Calculated properties

| Formula | Symmetry | Case | Functional | Result |
|---|---|---|---|---|
| monoclinic Hf3VS8 | P2/m | v_Hf⁰ defect (site 3 of 3), cell size N_atoms = 24 | PBEsol+DMFT | long-time d-shell moment in the paramagnet (maximum over sites) 0.257 μB; largest unscreened (instantaneous) d-shell local moment 1.734 μB |
| stannite Cu2CdGeSe4 | I-42m | - | HSE | theoretical electronic gap between occupied and empty levels 0.900 eV |
| monoclinic MgPb2I6 | C2/m | isolated sheet, number of layers: 3 | HISS+SOC | theoretical band gap 2.61 eV |
| orthorhombic Ca2ZrO4 (100) | Pbam | 8.5 Å thick film | r²SCAN | valence band maximum below the vacuum level 5.84 eV |